Mg<sub>12</sub>Ag<sub>6</sub>Al [No. 148] | DFT (r2SCAN) | minimum Mg–Ag interatomic distance 2.90 Å | minimum Mg–Al interatomic distance 3.05 Å
YbAgF<sub>4</sub> [No. 140] | DFT (r2SCAN) | minimum Yb–F interatomic distance 2.25 Å | minimum Ag–F interatomic distance 2.36 Å
SmPdGa [No. 62] | DFT (r2SCAN) | minimum Pd–Ga interatomic distance 2.62 Å | minimum Sm–Pd interatomic distance 2.93 Å
HgCdS<sub>2</sub> [No. 166] | r2SCAN+rVV10 | minimum Hg–S interatomic distance 2.31 Å | minimum Cd–S interatomic distance 2.69 Å
Hf<sub>2</sub>FeGe [No. 11] | DFT (r2SCAN) | minimum Fe–Ge interatomic distance 2.55 Å | minimum Hf–Fe interatomic distance 2.64 Å
ZnCoGeO<sub>4</sub> [No. 63] | r2SCAN+U | minimum Ge–O interatomic distance 1.74 Å | minimum Zn–O interatomic distance 1.91 Å | minimum Co–O interatomic distance 2.06 Å
NaGaSeS [No. 24] | r2SCAN+rVV10 | minimum Ga–S interatomic distance 2.28 Å | minimum Ga–Se interatomic distance 2.40 Å | minimum Na–S interatomic distance 2.77 Å
Pd5Pt6Cu [Immm] | DFT (r2SCAN) | minimum Pd–Pt interatomic distance 2.70 Å | minimum Pd–Cu interatomic distance 2.71 Å | distance between nearest palladium atoms 2.74 Å | distance between nearest platinum atoms 2.74 Å
Zr<sub>5</sub>Zn<sub>4</sub>Ga [No. 123] | DFT (r2SCAN) | minimum Zr–Zn interatomic distance 2.85 Å | minimum Zr–Ga interatomic distance 2.92 Å
ScZrTaO<sub>6</sub> [No. 102] | DFT (r2SCAN) | minimum Ta–O interatomic distance 1.99 Å | minimum Zr–O interatomic distance 2.09 Å | minimum Sc–O interatomic distance 2.10 Å
FeAl4O7 [Cmcm] | r2SCAN+U | minimum Al–O interatomic distance 1.74 Å | minimum Fe–O interatomic distance 2.07 Å
BaYMn2O6 [C2/m] | r2SCAN+U | minimum Mn–O interatomic distance 1.91 Å | minimum Y–O interatomic distance 2.38 Å | minimum Ba–O interatomic distance 2.59 Å
CuMgF<sub>6</sub> [No. 149] | DFT (r2SCAN) | minimum Cu–F interatomic distance 1.82 Å | minimum Mg–F interatomic distance 2.01 Å
Ba4NpZr3O12 [Im-3m] | r2SCAN+U | minimum Zr–O interatomic distance 2.06 Å | minimum Np–O interatomic distance 2.20 Å | minimum Ba–O interatomic distance 3.02 Å
C<sub>4</sub>H<sub>4</sub>O<sub>4</sub> [No. 14] | r2SCAN+rVV10 | minimum H–O interatomic distance 1.01 Å | minimum C–H interatomic distance 1.08 Å | minimum C–O interatomic distance 1.23 Å
ClO<sub>2</sub> [No. 61] | r2SCAN+rVV10 | minimum Cl–O interatomic distance 1.47 Å